{"compound": "C", "space_group": "No. 227", "system": "substitutional Mo atom (Mo_C), charge -1, spin 1/2, about D2d symmetry", "method": "HSE", "net spin magnetization summed over all C sites [electrons]": 0.28, "net spin magnetization summed over all Mo sites [electrons]": 0.72}
{"compound": "4H-CSi", "system": "F interstitial adjacent to a vanadium dopant on a Si site, 4H polytype, charge -2, spin 1, on the hexagonal site of Si, about Cs symmetry", "method": "r²SCAN on HSE06 geometries", "net spin magnetization summed over all C sites [electrons]": 0.01, "net spin magnetization summed over all F sites [electrons]": 0.04, "net spin magnetization summed over all Si sites [electrons]": 0.16, "net spin magnetization summed over all V sites [electrons]": 1.80}
{"compound": "monoclinic HfO2", "space_group": "P21/c", "system": "C on O's site next to Sc on Hf's site, charge +1, spin 1, on the O site with 3 Hf at a mean 2.08 Å, about C1 symmetry", "method": "r²SCAN on HSE06 geometries", "remark": "the ground state is unsure", "net spin magnetization summed over all C sites [electrons]": 1.20, "net spin magnetization summed over all Hf sites [electrons]": 0.17, "net spin magnetization summed over all O sites [electrons]": 0.52, "net spin magnetization summed over all Sc sites [electrons]": 0.10}